First-principles data

Formula & Symmetry & System & Functional & Remark & Surface energy σ [J/m2] \\
\hline
IrLi$_2$(21$\bar{3}$0) & P6/mmm & - & DFT-PBE & - & 1.01 \\
half-Heusler RhSbTi(100) & - & - & r²SCAN+rVV10 & may be polar & 2.19 \\
BeF$_6$Mg$_2$(10$\bar{1}$2) & P$\bar{3}$1m & another cut & DFT (r2SCAN) & may be polar & 0.89 \\
indium antimonate(010) & P2/c & - & r²SCAN+rVV10 & - & 1.37 \\
AcGaGe(110) & Imma & - & DFT (r2SCAN) & - & 0.92 \\
lanthanum scandate(100) & Imma & - & DFT (r2SCAN) & - & 1.28 \\
Al$_2$Si$_2$Y(01$\bar{1}$1) & P$\bar{3}$m1 & - & DFT (r2SCAN) & - & 0.86 \\
Ru2VSi & Fm-3m & (111) surface & DFT-PBE & - & 2.32 \\
As$_4$BaCe$_2$Na$_2$(0001) & R$\bar{3}$m & - & r²SCAN+rVV10 & - & 0.30 \\
NaCl-type AsPa(100) & - & - & DFT (r2SCAN) & - & 1.11 \\
ordered Hf$_{0.5}$Zr$_{0.5}$O$_2$(10$\bar{1}$) & P2$_1$ & - & DFT (r2SCAN) & - & 1.70 \\
CsO$_3$Pa(110) & Cmmm & another cut & r²SCAN+rVV10 & - & 0.81 \\
LuRh(211) & Pm$\bar{3}$m & - & DFT-PBE & - & 1.55 \\
F$_6$I$_2$Na$_3$Nb(01$\bar{1}$2) & P$\bar{3}$ & - & r²SCAN+rVV10 & - & 0.19 \\
Cu$_2$P$_2$Th(10$\bar{1}$3) & P$\bar{3}$m1 & - & r²SCAN+rVV10 & - & 1.02 \\
KH4F5 & I41/a & (112) surface & r²SCAN+rVV10 & - & 0.20 \\